Computed values

[GGA-PBEsol] orthorhombic WSnO4, +2.4% biaxial strain in the (010) plane: electron effective mass = 5.50 m_e
[GGA-PBE] monoclinic GaIn2BN4 (Cm, #8), at 6 GPa: electron effective mass = 0.11 m_e
[GGA-PBEsol] Li2Co3TaO8 (R-3m): electron effective mass = 1.82 m_e
[GGA-PBEsol] orthorhombic ordered Sn2.25Si0.75O4 (C222, #21), +3% biaxial strain in the (001) plane, other dimensions held (remark: doubtful): electron effective mass = 0.54 m_e